Simulation summary

| Compound | Symmetry | System | Theory | Result |
|---|---|---|---|---|
| B2Fe3Ni3 | #4 | - | r2SCAN meta-GGA | calculated density 7.88 g/cm³; formation energy ΔE_cp relative to the most competing phases 66 meV/atom; cohesive energy 5.21 eV/atom; D(E_F) 0.56 per eV per atom |
| Ag2HgSe2SnTe2 | #5 | - | r²SCAN+rVV10 | bulk modulus B_0 36 GPa |
| (001)-oriented NTiY2 surface | #71 | - | r2SCAN meta-GGA | work function φ 2.81 eV |
| O16Sr2Zr7 | #148 | Ni at an interstitial site (Ni_i) | the study of a defect (r²SCAN, against HSE06's band edges) | ΔH_f of the defect at E_F = E_VBM + E_g/2 in its most favorable growth limit 2.58 eV; mid-gap formation enthalpy ΔH_f of the Ni interstitial (Δμ_Ni = 0 relative to the element) 2.58 eV |